First-principles data

Calculations on BiAu3Ca2 in Pmm2, #25 with r2SCAN yield a L* (CIELAB colour) of 70, a CIE a* of 7, a colour coordinate b* of -1 and a chroma C* of 8.